Calculated properties

Within DFT (r2SCAN), the (110) surface of RuCoCu2 in P4/mmm (3.5 Å film) (remark: doubtful) is found to have a surface formation energy of 2.02 J/m^2.

Ag<sub>Pd</sub> (5-fold site) in Sr<sub>2</sub>Pd<sub>3</sub>AlSi<sub>4</sub> in C222, No. 21 (substituted fraction x = 1/9) was studied in DFT (r2SCAN), where its lattice parameter a equals 5.966 Å, its cell length b equals 5.974 Å, its length of lattice vector c equals 10.57 Å, its average of the 5 shortest interatomic distances from the doping site equals 2.610 Å and its change in average atomic volume equals 1.001 %.

In<sub>Al</sub> (site 2 of 3) in TaIr<sub>4</sub>Al<sub>5</sub> in P4/mmm, No. 123 (substituted fraction x = 1/20) was studied in DFT (r2SCAN), where its substitution energy E<sub>sub</sub> equals 1.69 eV.

4Hc-tantalum(IV) selenide was studied in r2SCAN+D3(BJ), where its average DOS within approximately ±0.4 eV of the Fermi level equals 0.637 states/eV per atom.

N<sub>i</sub><sup>0</sup> in Al<sub>5</sub>N<sub>4</sub>P in I-4m2, No. 119 (calculated in a cell of 50 atoms) was studied in DFT (LDA), where its average DOS within approximately ±0.4 eV of the Fermi level equals 0.065 states/eV per atom.

Within DFT-PBEsol, O<sub>i</sub><sup>0</sup> in Lu<sub>5</sub>Tl<sub>3</sub> in P6<sub>3</sub>/mcm, No. 193 (calculated in a cell of 32 atoms) is found to have an average DOS within approximately ±0.4 eV of the Fermi level of 0.871 states/eV per atom.

Within DFT (r2SCAN), Rh<sub>W</sub> in scheelite-type calcium tungsten oxide (dopant: Rh, 25%) is found to have a lattice parameter a of 5.224 Å, a length of lattice vector c of 11.42 Å, an average of the 4 shortest interatomic distances from the doping site of 1.793 Å and a change in average atomic volume of -0.057 %.

In3Al2P4Sb in R3m was studied in hybrid DFT (HSE06), where its lattice parameter a equals 4.148 Å, its length of lattice vector c equals 50.91 Å, its crystal density equals 4.229 g/cm^3, its mean nearest-neighbour (NN) spacing equals 2.503 Å and its shortest nearest-neighbor distance equals 2.359 Å.

The (10-11) surface of V2S3 in R-3c (4.6 Å film) was studied in hybrid DFT (HSE06) (remark: doubtful), where its CBM depth below vacuum equals 4.92 eV.

V<sub>Ag</sub><sup>0</sup> in Ba<sub>3</sub>MgAg<sub>2</sub> in P4/mmm, No. 123 (24-site supercell, all Δμ = 0 relative to the elemental phases) was studied in DFT (r2SCAN), where its defect formation enthalpy ΔH<sub>f</sub> equals 0.53 eV.

Li<sub>i</sub><sup>0</sup> in trivanadium heptaoxide in Pmmn, No. 59 (40-atom host supercell, V-rich regime) was studied in r2SCAN+D3(BJ) (remark: doubtful: it includes the strain energy of another functional's geometry), where its defect formation enthalpy ΔH<sub>f</sub> equals -3.20 eV.

RbSr2BiO5 in Immm was studied in hybrid DFT (HSE06), where its volume per atom equals 17.1 A^3/atom.

Al<sub>Ag</sub> in Zr<sub>5</sub>AgSn<sub>3</sub> in P6<sub>3</sub>/mcm, No. 193 (substituted fraction x = 1/4) was studied in DFT (r2SCAN), where its substitution energy E<sub>sub</sub> equals -0.99 eV.

Ge<sub>V</sub> in CsVCl<sub>6</sub> in F-43m, No. 216 (substituted fraction x = 1/4) was studied in PBEsol+U, where its theoretical largest spacing between adjacent energy levels near the Fermi level equals 1.036 eV and its theoretical E<sub>gap</sub> (HOMO-LUMO) equals 0.000 eV.

Within DFT (r2SCAN), Cl<sub>S</sub> (next to 2 Ag and 2 As) in Ag<sub>2</sub>AsS<sub>3</sub> in Cm, No. 8 (substituted fraction x = 1/15) is found to have a substitution energy E<sub>sub</sub> of -1.26 eV.

Hf<sub>5</sub>In<sub>3</sub> in P4/mmm, No. 123 was studied in hybrid DFT (HSE06), where its theoretical band gap equals 0.00 eV.

Within DFT (r2SCAN), the (10-11) surface of RuNi2Cu2 in R-3m (4.4 Å film) is found to have an average DOS within approximately ±0.2 eV of the Fermi level of 1.270 states/eV per atom.

Ag<sub>3</sub>BiS<sub>2</sub>Se<sub>2</sub> in P1, No. 1 was studied in DFT-PBEsol, where its average DOS within approximately ±0.4 eV of the Fermi level equals 0.586 states/eV per atom.

Fe<sub>Al</sub><sup>0</sup> (12-fold site) in ZrFe<sub>4</sub>Al<sub>8</sub> in I4/mmm, No. 139 (calculated in a cell of 26 atoms) was studied in hybrid DFT (HSE06), where its average DOS within approximately ±0.4 eV of the Fermi level equals 0.303 states/eV per atom, its electron spin polarization in an energy window around E<sub>F</sub> equals -15.04 %, its net spin magnetic moment per cell equals 19.52 Bohr magnetons and its largest on-site spin moment equals 2.923 Bohr magnetons.

Within MACE-MPA-0 (machine-learned potential), Hf4NbZn5 in P4/mmm is found to have a volume per atom of 17.5 A^3/atom.

A sheet of Pd<sub>2</sub>GeO<sub>6</sub> was studied in hybrid DFT (HSE06), where its ionization potential equals 9.30 eV.

Within DFT-PBEsol, Al<sub>Sb</sub> in SnSb<sub>3</sub> in R-3m, No. 166 (substituted fraction x = 1/24) is found to have a substitution energy E<sub>sub</sub> of 0.43 eV.

Within DFT-PBEsol, Au<sub>i</sub><sup>0</sup> in AuCu<sub>5</sub>Sn<sub>5</sub>Bi in P1, No. 1 (24-site supercell, all Δμ = 0 relative to the elemental phases) (remark: doubtful) is found to have a defect formation enthalpy ΔH<sub>f</sub> of 0.50 eV.

Within EAM (force field), the (110) surface of TaNi2Al in Fm-3m (12.6 Å film) is found to have a surface formation energy of 1.41 J/m^2.

HfTiBr<sub>6</sub> in P-31m, No. 162 was studied in r2SCAN+D3(BJ) (remark: doubtful: the run may have ended in a false, metastable or unconverged electronic or spin state), where its average DOS within approximately ±0.4 eV of the Fermi level equals 0.412 states/eV per atom, its electron spin polarization in an energy window around E<sub>F</sub> equals 68.61 % and its largest on-site spin moment equals 0.934 Bohr magnetons.

A sheet of PbGeI<sub>4</sub> in C2/m, No. 12 (layer count 4) was studied in rVV10, where its ionization potential equals 6.13 eV.

CoAgAl2 in I-4m2 was studied in PET-OMat-S (machine-learned potential), where its volume per atom equals 14.1 A^3/atom.

Within DFT (r2SCAN), CrMoB in P4/nbm, No. 125 is found to have a lattice parameter a of 5.325 Å, a length of lattice vector c of 9.077 Å, a crystal density of 8.194 g/cm^3, a mean nearest-neighbour (NN) spacing of 2.187 Å and an average distance d<sub>avg</sub> from Cr to the 4 nearest atoms of 2.210 Å.

Rh21NiPt2 in Immm was studied in DFT-PBEsol, where its net magnetization equals 0.04 Bohr magnetons per atom.

Within DFT (r2SCAN), C<sub>N</sub> (site 3 of 5) in Ga<sub>5</sub>AlN<sub>5</sub>As in Cm, No. 8 (substituted fraction x = 1/15) (remark: doubtful) is found to have a substitution energy E<sub>sub</sub> of 1.53 eV.

In experiments on SnS (Pnma), the electron affinity is 3.65 eV (single crystal, 300 K, XPS and IPES). The (001) surface of SnS in P4/nmm (23.0 Å film) was studied in hybrid DFT (HSE06), where its CBM depth below vacuum equals 3.37 eV.

Within r2SCAN+D3(BJ), a (100) slab of Mg<sub>2</sub>Zn<sub>3</sub>S<sub>5</sub> in I-4m2, No. 119 (7.7-Å-thick slab) is found to have a CBM depth below vacuum of 3.19 eV.